Simulation summary

1. URh2Si2 (space group I4/mmm), +3.6% biaxial strain in the (110) plane, other dimensions held: DFT (PBEsol) magnetic moment per atom 0.00 μB/atom
2. WIrNi2 (space group I4/mmm), on the lattice of WCoNi2: DFT-LDA magnetic moment per atom 0.00 μB/atom
3. FeSbO4 (space group I41md), spins alternating (001) planes: mBEEF magnetic moment per atom 0.00 μB/atom
4. ZrV2Se4 (space group Cm, monoclinic): r2SCAN meta-GGA magnetic moment per atom 0.00 μB/atom
5. MnCu5P (space group P4/mmm, tetragonal): DFT (PBEsol) magnetic moment per atom 0.61 μB/atom
6. Sr2NiSO6 (space group I4/m, tetragonal): r²SCAN+rVV10 magnetic moment per atom 0.20 μB/atom
7. FePtPd3Ir3 (space group Pmm2): DFT (PBEsol) magnetic moment per atom 0.43 μB/atom
8. CeFe2Ga3 (space group P6/mmm, hexagonal): DFT (PBEsol) (remark: doubtful) magnetic moment per atom 0.00 μB/atom
9. Hf2TiV2Se10 (space group P-3m1, trigonal): PBEsol+SOC magnetic moment per atom 0.15 μB/atom
10. Co5NiO8 (space group R3m, rhombohedral): r2SCAN meta-GGA magnetic moment per atom 0.07 μB/atom
11. CrRhNi2 (space group F222), +2.4% biaxial strain in the (001) plane, other dimensions held: mBEEF magnetic moment per atom 0.28 μB/atom
12. AgFe2GaTe4 (space group Fmm2, orthorhombic): r2SCAN meta-GGA (remark: not the ground state) magnetic moment per atom 0.96 μB/atom
13. NiF3 (space group Pm-3m): DFT (PBEsol) (remark: doubtful) magnetic moment per atom 0.12 μB/atom
14. Nb2WCo5Ni4 (space group Pmm2): vdW-DF-C09 magnetic moment per atom 0.00 μB/atom
15. Rh2Co (space group Cm, monoclinic), magnetic ordering: 120° spiral: DFT-LDA magnetic moment per atom 0.00 μB/atom
16. Y2ZnMnO6 (space group C2/m, monoclinic), collinear AFM, moments changing sign from one (110) plane to the next: DFT (PBEsol) magnetic moment per atom 0.00 μB/atom
17. GaMnIr2 (space group P4/mmm, tetragonal): DFT (PBEsol) magnetic moment per atom 1.00 μB/atom
18. Fe5Pt4Ni (space group P4/mmm, tetragonal), +0.75% axial strain in the [001] direction: BEEF-vdW magnetic moment per atom 1.62 μB/atom
19. BaCr3O4 (space group Cmmm), on the lattice of BaMn3O4: HSE06 hybrid DFT magnetic moment per atom 1.50 μB/atom
20. Pr2Fe2O3Se2 (space group I4/mmm), -1.5% biaxial strain in the (001) plane: HISS magnetic moment per atom 1.33 μB/atom
21. Mn5Ta (space group P-62m, hexagonal): DFT-LDA magnetic moment per atom 2.39 μB/atom
22. Mn3Co4Pt (space group P-4m2, tetragonal): DFT (PBEsol) (remark: doubtful: a reported test of magnetic order or of stability may not show what is said of it) magnetic moment per atom 0.26 μB/atom
23. C12H10CuN12 (space group P-1, triclinic), +0.75% isotropic strain within the (001) plane: r²SCAN+D4 magnetic moment per atom 0.03 μB/atom
24. MgVO3 (space group Cmcm, orthorhombic), -1% isotropic strain within the (010) plane: rSCAN magnetic moment per atom 0.20 μB/atom